DFT results

added Bi atom in a-SiCN:H (H content 39 at.%), in the +1 charge state, mean over the most stable site of each cell; DFT (r2SCAN) (remark: this method missed its lab check; the glass is a bond-switching model); NN distance around Bi 2.19 Å
single Bi impurity in carbon-doped silicon oxide (SiCOH) with 25% CH2 bridging, in the +2 charge state, mean over the most stable site of each cell; DFT (r2SCAN) (remark: this method missed its lab check; the glass is a bond-switching model); NN distance around Bi 2.34 Å
gallium(III) arsenide (#216), Bi on As's site at the Ga core of the 90° Shockley partial, Burgers vector 1/6⟨112⟩, line along ⟨110⟩, glide plane (111), core structure: glide set, with the double-period reconstruction, one defect per 16.0 Å of line; DFT (r2SCAN); nearest-neighbor distance of Bi in bulk, q = 0 2.64 Å; net charge on the bismuth atom from Löwdin population analysis, for the bulk defect with total charge 0 0.20 e; relaxation volume in the bulk, charge state 0 15.7 Å^3
iridium (#225), Bi on Ir's site at the 1/2⟨110⟩ 60° dislocation, slip vector 1/2⟨110⟩ on (111), line sense along ⟨110⟩, one defect per 8.1 Å of dislocation length; DFT-PBEsol; nearest-neighbor distance of Bi at the dislocation core 2.7 Å; Löwdin charge on Bi at the dislocation core 0.04 e; distance from the dislocation core center to the most stable site 4.3 Å; excess Voronoi volume of its most stable site in the clean dislocation core 8.2 %
wolfram (#229), Bi on W's site at the 1/2⟨111⟩ screw dislocation, 1/2⟨111⟩ dislocation, line along ⟨111⟩, one defect every 8.2 Å along the dislocation; DFT-PBEsol; nearest-neighbor distance of Bi in the bulk 2.8 Å; net charge on the bismuth atom from Löwdin population analysis, in the bulk 0.06 e